DFT results

Formula  Space group  Method  Remark  Energy of mixing from MgCdSSe and MgCdSTe in the P4/mmm structure [meV/atom]
Mg4Cd4S4TeSe3  I4/mmm, No. 139  DFT (r2SCAN)  doubtful: the cell and its end members may not have kept one structure  7.605
Mg4Cd4S4Te3Se  I4/mmm, No. 139  DFT (PBEsol)  doubtful: the cell and its end members may not have kept one structure  6.100